{"formula": "MgHf2Ga2", "sg": "P4/mbm", "xc": "r2SCAN", "volume [A^3/atom]": 18.7}
{"formula": "Cu2 Pt1 Zn6", "sg": "No. 164", "xc": "r2SCAN", "volume [A^3/atom]": 13.4}
{"formula": "Al1 Cu1 S4 Zr1", "sg": "No. 74", "xc": "r2SCAN", "volume [A^3/atom]": 19.0}
{"formula": "SrLa5Mg6", "sg": "Immm", "xc": "r2SCAN", "volume [A^3/atom]": 32.3}
{"formula": "ZrFe3Co3Ga6", "sg": "P-1", "xc": "r2SCAN", "volume [A^3/atom]": 13.6}
{"formula": "Au1 Sn3 Sr2", "sg": "No. 69", "xc": "r2SCAN", "volume [A^3/atom]": 30.7}
{"formula": "Ag5 Sn2", "sg": "No. 15", "xc": "r2SCAN", "volume [A^3/atom]": 19.4}
{"formula": "Ca5Pt2Au", "sg": "I4/mcm", "xc": "r2SCAN", "volume [A^3/atom]": 26.3}
{"formula": "P1 Te3 Y4", "sg": "No. 139", "xc": "r2SCAN+rVV10", "volume [A^3/atom]": 27.5}
{"formula": "BaRuGa2Al", "sg": "P4/mmm", "xc": "r2SCAN", "volume [A^3/atom]": 22.5}
{"formula": "Mg7 Sc2", "sg": "No. 162", "xc": "r2SCAN", "volume [A^3/atom]": 23.3}
{"formula": "Ag1 Br6 Pu1 Rb1", "sg": "No. 163", "xc": "r2SCAN+U", "volume [A^3/atom]": 38.9}
{"formula": "In5 Mg1", "sg": "No. 187", "xc": "r2SCAN", "volume [A^3/atom]": 25.5}
{"formula": "Cl4 Co1 Li1 Rb1", "sg": "No. 11", "xc": "r2SCAN+U+rVV10", "volume [A^3/atom]": 24.8}
{"formula": "Ca3 Mg2 Zn9", "sg": "No. 71", "xc": "r2SCAN", "volume [A^3/atom]": 19.2}
{"formula": "F6 Ge1 Sr1", "sg": "No. 225", "xc": "r2SCAN", "volume [A^3/atom]": 18.6}